{"formula": "monoclinic HfO2", "sg": "P21/c", "case": "Y on Hf's site next to interstitial Cu, charge -1, spin 1/2, about C1 symmetry, nucleus: Hf with 7 O at 2.08 to 2.27 Å and 1 Cu at 2.70 Å, 2.7 Å from the atom with the most spin", "xc": "PBEsol on HSE06 geometries", "remark": "this charge is never the stable one", "net spin on the atom (in its Voronoi cell) [electrons]": 0.097}